Simulation summary

Formula, Space group, System, Theory, Remark, Result
TaPdNiTe3, "P21/m, #11", "2D sheet, 1-layer", r²SCAN+D3(BJ), -, work function 4.67 eV
LiO2, "P21/c, #14", "neutral oxygen vacancy (4-fold site), supercell size: 24 atoms", r²SCAN-L, "doubtful: the moment doesn't fit the electron count, so bands are partly filled on this k-mesh", net spin moment of the cell 1.245 μB; largest spin moment on one atom 0.429 μB